1. isolated slab with 6 metal-atom layers built from bulk ferroelectric Pca21 ZrO$_2$ in the (100) orientation, [001] polar axis, nitrogen replacing surface oxygen, 1 × (2 N for 3 O) per face per 26 Å²: one-shot HSE06 on r²SCAN+rVV10 orbitals and geometries (remark: this method missed its lab check; the k-mesh can miss a band edge) ionization energy from the bulk VBM averaged over both surfaces 8.75 eV
2. freestanding (001)-oriented tetragonal Hf$_{0.5}$Zr$_{0.5}$O$_2$ (P42/nmc) thin film with a thickness of 8 cation layers, 3.6 × 3.6 × 5.2 Å cell setting, Hf/Zr ordered in alternate layers, 2 O removed per 26 Å² of each surface and 2 F added per atom removed: r²SCAN+rVV10 (remark: not checked against measurements; it may have no barrier to the lower form; only metastable; the k-mesh can miss a band edge) ionisation energy on the higher-vacuum-level side 8.42 eV, ionisation energy I measured to the lower of the slab's two vacuum levels 8.38 eV, electron affinity χ on the side with the higher vacuum level 3.97 eV, χ (surface with lower E$_{vac}$) 3.93 eV